First-principles data

Crystal	Space group	Theory	Mean distance from the Ru site to its 8 nearest neighbours [Å]
TaW2Ru	Pm	r²SCAN	2.744